Simulation summary

## low-density amorphous structure of InGaZnO4 at 5.53 grams per cubic centimetre, O atom (bonded to 1 In, 1 Ga and 1 Zn; 3.94 Å from the defect) at an O vacancy (charge 0; the missing O was bonded to 3 In and 1 Ga; nearest metals In at 2.2 Å, Ga at 2.2 Å, In at 2.4 Å, In at 2.8 Å and In at 3.0 Å)
HSE06 on r²SCAN geometries results
remark: such values missed their lab check; a learned potential made the glass
¹⁷O quadrupole coupling C_Q (eQV_zz/h): 5.06 MHz